First-principles data

DFT-r2SCAN predicts that GaNbTa [I4mm, No. 107] (remark: doubtful: two programs disagree under PBEsol) has a k (589 nm) of 2.995. DFT-PBEsol predicts that PbW3 [Pm-3n, No. 223] (remark: doubtful: two programs disagree under PBEsol) has a k (589 nm) of 3.003.